Boltzmann transport with scattering in proportion to the density of states (r2SCAN's bands fitted to HSE06's, with spin-orbit coupling) gives GaS2 (P-1) (temperature: 300, bands: hse06, doping: 19) a Seebeck coefficient with 10¹⁹ electrons per cm³ at 300 K, with scattering in proportion to the density of states of -247 μV/K and a Seebeck coefficient with 10¹⁹ holes per cm³ at 300 K, with scattering in proportion to the density of states of 478 μV/K.
Boltzmann transport with scattering in proportion to the density of states (r2SCAN's bands fitted to HSE06's, with spin-orbit coupling) predicts that zinc-blende GeSi (F-43m) (temperature: 300, bands: hse06, doping: 19) has a Seebeck coefficient with 10¹⁹ electrons per cm³ at 300 K, with scattering in proportion to the density of states of -261 μV/K and a Seebeck coefficient with 10¹⁹ holes per cm³ at 300 K, with scattering in proportion to the density of states of 166 μV/K.
Boltzmann transport with scattering in proportion to the density of states (r2SCAN's bands fitted to HSE06's, with spin-orbit coupling) predicts that YSc2N3 (P-3m1) (temperature: 300, bands: hse06, doping: 19) has a Seebeck coefficient with 10¹⁹ electrons per cm³ at 300 K, with scattering in proportion to the density of states of -208 μV/K and a Seebeck coefficient with 10¹⁹ holes per cm³ at 300 K, with scattering in proportion to the density of states of 170 μV/K.